With r²SCAN+rVV10, we obtain for the reaction As-As + HCl → As-Cl + H-As of one molecule with one As-As bond in amorphous-phase As₂Se₃ (at one 2.52 Å bond picked as typical, with the attacked As bonded to 2 Se and 1 As, and the leaving As to 2 Se and 1 As at angles of 93° and 106° to the bond, with the molecule beside it, before it reacts) (remark: a learned potential made the glass) an attacked-As Bader charge of 0.33 e, a QTAIM charge of the leaving As atom of 0.30 e, a partial charge (Bader) on the molecule's Cl of -0.43 e and a Bader charge on the transferred H atom of 0.32 e.
With DFT (r2SCAN), we obtain for V in bcc Mo at the Σ = 3 symmetric tilt boundary, GB plane (111), rotation axis [1-10] (one solute atom per 0.69 nm²) (remark: only its sign was checked against measurements) a Rice-Wang change in work of separation per solute atom, solute at its most stable site on either fracture surface (negative if embrittling) of 0.02 eV and a Δ(2γ_int), solute at its most stable site on either fracture surface of 0.00 J/m^2.
Calculations on OH/H₂O-terminated AlN(0001) (3:1, one ligand on every top Al) after HCl adsorption at 1.0 nm⁻² (1.00 nm² cell) with r²SCAN+rVV10 (remark: a rebuilt layer, which a real surface needn't reach; the polar slab has an unscreened field; the starting surface has a lower form) yield a ⟨q_Bader⟩, added H, CN_N = 1 of 0.32 e and a mean H-N bond distance for added H coordinated to 1 N of 1.015 Å.
Calculations on Au replacing Si (Au_Si) in zinc-blende Si₀.₅Ge₀.₅ (an ordered alloy, net spin 0 μB at charge -1 and 1 μB at charge -2) with hybrid DFT (HSE06) (remark: the spin is unsure; the same atoms are lower as another defect; such energies were too low in their lab check) yield an E_abs for electron photoemission to the conduction band from q = -2 (vertical) of 0.22 eV, a vertical luminescence energy for valence-band hole capture, initial defect charge -2 of 0.87 eV and a vertical valence-band-to-defect transition energy, initial charge -1 of 1.07 eV.
Calculations on AlN in the sodium chloride structure with Be occupying 18.8% of the cation positions and 6.25% of the N positions left vacant to balance the charge (stress-free, one quasi-random Al39Be9N45 cell) with DFT (PBEsol) (remark: not checked against measurements) yield a lattice parameter a of 4.028 Å.
With PBEsol ΔSCF on r²SCAN+rVV10 geometries, we obtain for an N atom (bonded to 2 C and Hf, and to Hf of the surface) of intact adsorbed Hf(NEtMe)4 on (-111)-oriented monoclinic HfO₂ with a hydroxylated surface holding 2.3 terminal OH, 2.3 bridged OH and 2.3 H₂O per square nanometre (coverage 0.76 per nm²) (remark: its lab check passed, but had no case like this; at best metastable, as a reacted form is lower; a bond of the surface opens) a N 1s BE (vs. E_vac of the adsorbate-free surface, one-point calibration to experiment) of 402.85 eV.
With detailed balance with unit sticking on rev-vdW-DF2, we obtain for NH₃ on Rh(100) (remark: this method missed its lab check on binding energies) a common logarithm of the desorption rate coefficient k_des in s⁻¹ at 200 °C of 3.5, a common logarithm of the desorption rate coefficient k_des in s⁻¹ at 300 °C of 5.5 and a common logarithm of the desorption rate coefficient k_des in s⁻¹ at 400 °C of 6.8.
Calculations on a C atom (bonded to 3 H and N; C-N 1.47 Å; one of 3 alike) of intact adsorbed Zr(NEtMe)4 on ZrO₂(-111) (monoclinic, hydroxylated, bridging OH at 4.5 nm⁻²) (coverage 0.75 per nm²) with r²SCAN ΔSCF on r²SCAN+rVV10 geometries (remark: not checked against measurements; a bond of the surface opens) yield a ΔE_B C 1s relative to Zr(NEtMe)4 in the gas phase, C with 3 H and N neighbours, averaged over 4 atoms of -1.13 eV, an initial-state part of the C 1s shift (relative to C bonded to 3 H and N in gaseous Zr(NEtMe)4, a mean over 4 such atoms) of 0.11 eV and a final-state (screening) part of the C 1s shift (relative to C bonded to 3 H and N in gaseous Zr(NEtMe)4, a mean over 4 such atoms) of -1.24 eV.